| Compound | Space group | Method | States at the Fermi level per eV per atom of its element (Ba 5d) | States at the Fermi level per eV per atom of its element (Pd 4d) | States at the Fermi level per eV per atom of its element (Ag 4d) |
|---|---|---|---|---|---|
| Ag3PdBa4 | Pmm2 | r2SCAN | 0.92 | 0.11 | 0.026 |